Relaxed structures from a DFT study of these cases:
- Nb in place of one Mo atom in the top plane of the stepped Mo(321) surface
- Nb in place of one Mo atom 0.7 Å below the stepped Mo(321) surface
- Nb in place of one Mo atom 2.3 Å below the stepped Mo(321) surface
- Nb in place of one Mo atom 4.0 Å below the stepped Mo(321) surface

They can include metastable forms, forms that only their symmetry keeps from distorting, and reference structures, such as a clean host or a free molecule. Many lattices were held, and may come from another functional. Learned potentials proposed many of the starting structures, and made any amorphous part.

A slab (38 Mo and 1 Nb atoms), relaxed in rev-vdW-DF2 with the first 12 atoms held:
39
Lattice="8.1806 0 0 -3.6358 6.802 0 0 0 23.6" pbc="T T F"
Mo 0.909 1.943 5.5
Mo 3.636 1.943 5.5
Mo 6.363 1.943 5.5
Mo 0 4.373 6.341
Mo 2.727 4.373 6.341
Mo 5.454 4.373 6.341
Mo 0 0 7.183
Mo 2.727 0 7.183
Mo 5.454 0 7.183
Mo -0.909 2.429 8.025
Mo 1.818 2.429 8.025
Mo 4.545 2.429 8.025
Mo -1.851 4.844 8.808
Mo 0.876 4.845 8.807
Mo 3.605 4.845 8.809
Mo 0.879 0.468 9.68
Mo 3.608 0.467 9.683
Mo 6.333 0.467 9.682
Mo -0.013 2.906 10.518
Mo 2.711 2.905 10.523
Mo 5.442 2.908 10.527
Mo -0.903 5.338 11.371
Mo 1.827 5.336 11.372
Mo 4.551 5.338 11.376
Mo 1.824 0.961 12.224
Mo 4.55 0.955 12.228
Mo 7.278 0.96 12.23
Mo 3.63 3.39 13.047
Mo 0.893 3.394 13.064
Mo 6.357 3.387 13.051
Mo -2.754 5.816 13.919
Mo -0.025 5.824 13.906
Mo 2.695 5.815 13.917
Mo -0.072 1.413 14.64
Mo 2.652 1.417 14.636
Mo 5.386 1.431 14.644
Mo 1.782 3.839 15.371
Mo 4.49 3.84 15.371
Nb -0.963 3.855 15.495

A slab (38 Mo and 1 Nb atoms), relaxed in rev-vdW-DF2 with the first 12 atoms held:
39
Lattice="8.1806 0 0 -3.6358 6.802 0 0 0 23.6" pbc="T T F"
Mo 0.909 1.943 5.5
Mo 3.636 1.943 5.5
Mo 6.363 1.943 5.5
Mo 0 4.373 6.341
Mo 2.727 4.373 6.341
Mo 5.454 4.373 6.341
Mo 0 0 7.183
Mo 2.727 0 7.183
Mo 5.454 0 7.183
Mo -0.909 2.429 8.025
Mo 1.818 2.429 8.025
Mo 4.545 2.429 8.025
Mo -1.851 4.846 8.806
Mo 0.877 4.845 8.809
Mo 3.601 4.845 8.809
Mo 0.88 0.467 9.68
Mo 3.607 0.466 9.684
Mo 6.336 0.47 9.683
Mo -0.015 2.909 10.521
Mo 2.711 2.907 10.519
Mo 5.437 2.91 10.521
Mo -0.904 5.338 11.37
Mo 1.82 5.332 11.374
Mo 4.551 5.336 11.37
Mo 1.814 0.965 12.237
Mo 4.551 0.962 12.217
Mo 7.273 0.957 12.229
Mo 3.636 3.399 13.048
Mo -1.804 3.382 13.059
Mo 0.906 3.392 13.055
Mo -2.751 5.806 13.896
Mo -0.027 5.821 13.917
Mo 2.688 5.82 13.909
Mo 2.681 1.444 14.635
Mo 5.359 1.432 14.631
Nb -0.078 1.402 14.768
Mo -0.943 3.889 15.386
Mo 1.778 3.854 15.382
Mo 4.499 3.871 15.372

A slab (38 Mo and 1 Nb atoms), relaxed in rev-vdW-DF2 with the first 12 atoms held:
39
Lattice="8.1806 0 0 -3.6358 6.802 0 0 0 23.6" pbc="T T F"
Mo 0.909 1.943 5.5
Mo 3.636 1.943 5.5
Mo 6.363 1.943 5.5
Mo 0 4.373 6.341
Mo 2.727 4.373 6.341
Mo 5.454 4.373 6.341
Mo 0 0 7.183
Mo 2.727 0 7.183
Mo 5.454 0 7.183
Mo -0.909 2.429 8.025
Mo 1.818 2.429 8.025
Mo 4.545 2.429 8.025
Mo -1.853 4.847 8.807
Mo 0.876 4.845 8.805
Mo 3.601 4.846 8.809
Mo 0.879 0.468 9.678
Mo 3.604 0.463 9.685
Mo 6.332 0.467 9.68
Mo -0.009 2.905 10.518
Mo 2.712 2.905 10.521
Mo 5.432 2.902 10.517
Mo -0.897 5.348 11.366
Mo 1.822 5.338 11.376
Mo 4.542 5.347 11.379
Mo 7.284 0.946 12.228
Mo 1.825 0.953 12.236
Mo 4.548 0.955 12.237
Mo 0.924 3.389 13.057
Mo 3.612 3.392 13.064
Nb 6.362 3.394 13.055
Mo -2.764 5.816 13.942
Mo -0.023 5.805 13.942
Mo 2.695 5.816 13.936
Mo 2.653 1.427 14.649
Mo -0.072 1.429 14.653
Mo 5.369 1.418 14.658
Mo -0.881 3.85 15.428
Mo 1.754 3.838 15.413
Mo 4.489 3.838 15.385

A slab (38 Mo and 1 Nb atoms), relaxed in rev-vdW-DF2 with the first 12 atoms held:
39
Lattice="8.1806 0 0 -3.6358 6.802 0 0 0 23.6" pbc="T T F"
Mo 0.909 1.943 5.5
Mo 3.636 1.943 5.5
Mo 6.363 1.943 5.5
Mo 0 4.373 6.341
Mo 2.727 4.373 6.341
Mo 5.454 4.373 6.341
Mo 0 0 7.183
Mo 2.727 0 7.183
Mo 5.454 0 7.183
Mo -0.909 2.429 8.025
Mo 1.818 2.429 8.025
Mo 4.545 2.429 8.025
Mo -1.846 4.844 8.806
Mo 0.876 4.846 8.808
Mo 3.6 4.843 8.803
Mo 0.887 0.477 9.676
Mo 3.607 0.467 9.682
Mo 6.328 0.472 9.683
Mo -0.012 2.906 10.526
Mo 2.71 2.904 10.528
Mo 5.446 2.892 10.522
Mo -0.883 5.338 11.388
Mo 1.806 5.339 11.384
Nb 4.55 5.338 11.384
Mo 1.831 0.962 12.237
Mo 4.554 0.959 12.24
Mo 7.278 0.971 12.244
Mo 0.912 3.392 13.068
Mo 3.635 3.381 13.076
Mo 6.371 3.384 13.07
Mo -0.022 5.814 13.942
Mo 2.704 5.816 13.943
Mo -2.747 5.819 13.96
Mo 2.665 1.441 14.649
Mo -0.066 1.434 14.657
Mo 5.386 1.43 14.658
Mo -0.935 3.837 15.398
Mo 1.783 3.841 15.4
Mo 4.52 3.835 15.403
